Within r²SCAN+rVV10, antipolar o-ZrO2 (Pbca) with 6.25% Y cation substitution compensated by 1.56% vacancies on the O sublattice (clamped to the polar phase's (111) plane at -1% biaxial strain, in its own lowest orientation, one quasi-random Zr30Y2O63 cell) is found to have a Q_Bader(Y), mean of 2.23 e, a Q_Bader(Zr), mean of 2.69 e and a Q_Bader(O), mean of -1.35 e. polar orthorhombic (Pca21) HfO2 with Y on 6.25% of the cation sites and compensating vacancies on 1.56% of the O sites ((001) film at +1% biaxial strain, one quasi-random Hf30Y2O63 cell) was studied in r²SCAN+rVV10, where its Q_Bader(Y), mean equals 2.24 e, its Q_Bader(Hf), mean equals 2.73 e and its Q_Bader(O), mean equals -1.37 e. yttrium-doped Hf0.5Zr0.5O2 in the polar Pca2_1 phase, Y on 6.25% of cation sites with compensating V_O on 1.56% of O sites ((001) film at 0% biaxial strain, one quasi-random Hf15Zr15Y2O63 cell) was studied in r²SCAN+rVV10, where its Q_Bader(Y), mean equals 2.24 e, its Q_Bader(Hf), mean equals 2.73 e, its Q_Bader(Zr), mean equals 2.69 e and its Q_Bader(O), mean equals -1.36 e.